First-principles data

tetragonal ordered Mg0.2Zn0.8S (space group I-4) by r2SCAN -> magnetization M 0.0 μB per atom
alpha-CF4 (space group C2/c) by rev-vdW-DF2 -> ρ_calc 2.18 g cm⁻³, decomposition energy (negative if stable) -1079 meV per atom
LaSeS (space group P21/c), (10-2) surface by r2SCAN+rVV10 -> surface energy 0.8 J/m²
monoclinic Na2GeSe3 (space group P2_1/c) by r2SCAN -> lattice contribution to the thermal conductivity at 300 K, maximized over direction (Boltzmann equation, r2SCAN functional) 0.72 W/m·K
monoclinic Y6C2N(40-1) slab (space group C2/m) by r2SCAN+rVV10 -> workfunction 3.3 eV
double perovskite OsFeCa2O6, gap: HSE06 by an index that was given by hand (remark: with an index that was given by hand) -> mask's best-focus shift between two pitches 12.7 nm, layer thickness d (OD = 3, λ = 193 nm) 111 nm, dense-line contrast of the mask 99.7 %, Re(ñ) of the film at 193 nm 3.40, film k at 193 nm 0.89
cubic PbCoGe (space group F-43m) by r2SCAN -> magnetization M 0.0 μB per atom
cubic InAuZr(331) slab (space group F-43m) by r2SCAN+rVV10 (remark: may be polar) -> surface energy 1.9 J/m²
monoclinic Pd5Se4(001) slab (space group P2_1/c) by r2SCAN -> workfunction 5.3 eV
johannsenite (MnCaSi2O6) by r2SCAN+U -> shear modulus 57.9 GPa, Young's modulus 147 GPa
cubic ordered ZnTe0.75Se0.25 (space group P-43m) by a calculation of effective masses (r2SCAN on HSE06's structure, without spin-orbit coupling) -> energy separation between the CBM and the opposite-spin conduction band edge 0.00 eV, CB to CB+1 separation ΔE at the CBM k-point 1.30 eV, closest approach in energy of the top valence band to the next lower band around the VBM 0.00 eV, hole effective mass in the lightest direction 0.55 m_e, highest hole effective mass in any crystal direction 0.55 m_e, energy separation between the VBM and the opposite-spin valence band edge 0.00 eV
Ag2CuPTe4 (space group I-42m) by HSEsol -> volume 28 Å^3/atom
monoclinic C10N2SeF6 (space group P2_1) by DD-r2SCANH with spin-orbit coupling -> computed Eg 3.7 eV
Ba3Lu2In2O9 (space group R32) by r2SCAN -> heat of formation -2.8 eV atom⁻¹
monoclinic MnBiO3 (space group C2/c) by Boltzmann equation in r2SCAN+U (remark: without scattering by spins) -> ratio of maximum to minimum directional lattice thermal conductivity at 300 K from the Boltzmann transport equation with r2SCAN+U 1.30, lowest directional κL at 300 K (r2SCAN+U, phonon BTE) 2.31 W/m·K, orientation-averaged phonon thermal conductivity at T = 300 K from r²SCAN+U Boltzmann transport calculations 2.56 W/m·K
monoclinic Nb7LaO12 (space group P2_1/c) by r2SCAN+rVV10 -> heat of formation -2.8 eV atom⁻¹
kesterite-type ZnAg2GeS4 by r2SCAN+rVV10 -> magnetization M 0.0 μB per atom
GaInO3 II by DD-r2SCANH with spin-orbit coupling -> DD-r²SCANH Eg(min. direct) − Eg(fundamental) 0.22 eV
orthorhombic Cr2Mg3O7 (space group Cmc2_1) by an independent-particle absorption spectrum (r2SCAN+U) -> photovoltaic efficiency limit for an absorber thickness of 100 nm 20.8 %
mullite-type Ga4Bi2O9 by r2SCAN -> ε∞ 4.30, min ω_opt(Γ) -35 cm⁻¹, highest phonon frequency at Γ with the non-analytical term correction 871 cm⁻¹
CuGaSeS (space group I212121) by Boltzmann equation in r2SCAN -> off-diagonal fraction κOD/κL at 300 K (BTE, r2SCAN) 1.70 %, ratio of maximum to minimum directional lattice thermal conductivity at 300 K from the Boltzmann transport equation with the r2SCAN functional 1.05, smallest eigenvalue of the κL tensor at 300 K (r2SCAN-BTE) 6.92 W/m·K, mean relative phonon linewidth at 300 K (BTE, r2SCAN) 2.27 %, BTE-calculated mean phonon thermal conductivity κph at 300 K using the r²SCAN functional 7.11 W/m·K
tetragonal RhSr2O4 (space group I4/mmm) by Meep, on r2SCAN -> wire-grid polarisation extinction ratio for 248 nm light 20.4 dB, transmittance of the wire-grid polariser at a wavelength of 248 nm 53 %
hawleyite (CdS) by r2SCAN+rVV10 (remark: or more) -> smallest vertical gap to the next band up among states near the conduction band edge 5.00 eV, CB to CB+1 separation ΔE at the CBM k-point 5.00 eV
2H-SnS2 (space group P-3m1), temperature: 600, bands: hse06, carriers: holes, doping: 19 by r2SCAN's bands fitted to HSE06's (with spin-orbit coupling) -> HSE06 band gap of the underlying bands, including spin–orbit coupling 2.31 eV